Calculations on CoPtGeSi (space group No. 26) with DFT-LDA yield a density of states within about 0.2 eV of the Fermi energy of 0.235 states/eV per atom. With r2SCAN meta-GGA, we obtain for PdCu2Te6 (space group No. 162) (+0.5% biaxial strain in the (0001) plane) a density of states within about 0.2 eV of the Fermi energy of 0.504 states/eV per atom, a total energy per atom referenced to zero strain of 0.365 meV per atom and a mean in-plane stress σ∥ (positive = tensile) of 0.536 GPa.